Computed values

At the r2SCAN meta-GGA level, the hexagonal Li₂PtSi₃ (10-10) surface (space group P6₃/mmc) shows an E_surf of 1.07 J/m^2.
At the r2SCAN+U level, monoclinic MoO₈RbVZn₂ (space group P2₁/c) shows a shear modulus G of 11 GPa and a Young's modulus (Y) of 28 GPa.
At the GGA-PBEsol level, Th6Zr21C26 (space group Fm-3m) shows a bulk modulus B of 194 GPa.
At the HSE06 hybrid DFT level, orthorhombic O₅SSn (space group Pnna) shows an atomic volume of 16.4 Å3/atom.
At the r2SCAN+rVV10 level, hexagonal CaLi₂OS (space group P6₃/mmc) shows a ρ of 2.20 g/cm^3, a signed distance to the hull of all other phases (positive above) of 41 meV per atom and a cohesive energy per atom of 4.45 eV/atom.
At the r2SCAN meta-GGA level, rhombohedral Ca₃O₁₂PbTi₄ (space group R-3) shows a net spin moment of 0.00 Bohr magnetons per atom.
According to HSE06 hybrid DFT, TiSnO4 (space group Pbcn) has a calculated lowest direct bandgap of 4.32 eV and a bandgap calculated with spin–orbit coupling (SOC) of 4.18 eV.
At the r2SCAN meta-GGA level, monoclinic Al₂B₂BaO₇ (space group P2₁/m) shows an atomic volume of 12.9 Å3/atom.
According to r2SCAN+rVV10, KHf3N4 (space group P63/mmc) has a calculated VBM–CBM gap of 0.00 eV.
At the r2SCAN, against HSE06's band edges level, a substitutional calcium impurity at the lanthanum site in rhombohedral La₆O₁₂Te (space group R-3) shows an EC − ED of 3.51 eV, a defect acceptor level above the valence band edge of 1.09 eV and an energy separation between the deepest defect level and the nearest band edge of 1.09 eV.
According to r2SCAN meta-GGA, the trigonal B₄Hf₂N₄Zr₅ (10-13) surface (space group P3m1) has an E_surf of 2.33 J/m^2.
At the r2SCAN meta-GGA level, the monoclinic SiTe₄Y₅ (31-2) surface (space group C2/m) (remark: on (31−2), N next to Y, H to Si and Y) shows a r2SCAN activation energy for NH₃ dissociation from the gas phase of 0.04 eV, a dissociation barrier of adsorbed NH₃ (r2SCAN) of 1.07 eV and a r2SCAN transition-state energy for NH₃ dissociation of 0.04 eV.
At the r2SCAN+rVV10 level, Sn2AsTe (space group R-3m) shows a net spin moment of 0.00 Bohr magnetons per atom.
According to the study of a defect (r2SCAN+rVV10, against HSE06's band edges), an indium vacancy defect in tetragonal AlInS₂Se₄Si₂ (space group I4/mcm) has a ΔEf of the defect at midgap under optimal growth conditions for its formation of -0.86 eV.
According to r2SCAN meta-GGA, chalcopyrite CuAlS2 (space group I-42d) has a conduction-band density of states effective mass of 0.51 m₀, a m*_DOS,h of 1.46 m₀, a minimum CB to CB+1 separation ΔE_min around the CBM of 0.03 eV, an electron effective mass in the lightest direction of 0.34 m₀, a heaviest principal electron mass of 0.70 m₀ and a magnitude of the exchange splitting of the conduction band edge of 0.00 eV. Measurements on it find an electron mass of 0.12 m_e (single crystal, exciton reflectivity analysis).
At the r2SCAN meta-GGA level, orthorhombic tricopper antimonide (space group Cmcm) shows an atomic volume of 17.5 Å3/atom.
At the r2SCAN+U+rVV10 level, the orthorhombic copper metavanadate (010) surface (space group Pbcn) shows an E_vac − E_VBM of 8.35 eV.
At the r2SCAN meta-GGA level, orthorhombic In₂O₈PV (space group Amm2) shows a calculated VBM–CBM gap of 3.54 eV.
At the r2SCAN+rVV10 level, orthorhombic Cu₆GePt₃ (space group Cmmm) shows a formation enthalpy of -0.16 eV/atom.
According to r2SCAN+rVV10, BaLaHOF2 (space group P4/nmm) has a net spin moment of 0.00 Bohr magnetons per atom.
According to r2SCAN meta-GGA, orthorhombic CuHfNaSe₃ (space group Pnma) has a shear modulus G of 19 GPa and a Young's modulus (Y) of 48 GPa.
According to r2SCAN meta-GGA, the hexagonal Au₂N₂TaTi₂ (0001) surface (space group P6₃/mmc) has a r2SCAN E_ads(H₂O, molecular) of -0.26 eV.
According to r2SCAN+rVV10, Zn2TiO4 (space group R-3) has a vertical energy gap from the conduction band edge to the next band up of 0.78 eV, a minimum VB1–VB2 splitting over states near the VBM of 0.01 eV, a minimum eigenvalue of the hole effective-mass tensor of 3.59 m₀, a mh* along the heaviest direction of 5.80 m₀, an absolute VBM offset between spin channels of 0.00 eV and an energy separation to the next band at the valence band maximum of 0.08 eV.
At the r2SCAN meta-GGA level, the tetragonal Cs₃OSb (100) surface (space group P-4m2) (remark: perhaps lowered by a distortion) shows an E_surf of 0.21 J/m^2.
According to r2SCAN+rVV10, KAg (space group Fm-3m) has a calculated lowest direct bandgap of 1.36 eV.
At the r2SCAN+rVV10 level, monoclinic Se₁₀W₃ (space group C2) shows a net spin moment of 0.00 Bohr magnetons per atom.
At the r2SCAN+rVV10 level, hexagonal Ba₃Cu₂O (space group P-6m2) shows a ρ of 5.45 g/cm^3 and a cohesive energy per atom of 3.81 eV/atom.
At the r2SCAN+rVV10 level, the orthorhombic sodium gallate (013) surface (space group Pnma) shows an E_surf of 0.99 J/m^2.
According to r2SCAN meta-GGA, tetragonal BaHf₂N₄Sc (space group P4/nmm) has a ρ of 8.21 g/cm^3, a signed distance to the hull of all other phases (positive above) of 195 meV per atom, a cohesive energy per atom of 6.39 eV/atom and a density of states at the Fermi energy of 0.16 per eV per atom.
At the r2SCAN+rVV10 level, rhombohedral Mo₂O₁₄Ta₂W (space group R-3m) shows an atomic volume of 14.9 Å3/atom.
At the r2SCAN meta-GGA level, hexagonal B₄CKN₃ (space group P-6m2) shows a formation enthalpy of -1.00 eV/atom.
According to HSE06 hybrid DFT, monoclinic Ga₄Mg₃O₉ (space group C2/m) has a formation enthalpy of -2.28 eV/atom.